Calculated properties

The (1 0 0) facet of Hf3ZrN4 (No. 44) (d_slab = 7.8 Å) was studied in GGA-PBE, where its E_vac − E_F equals 3.3 eV.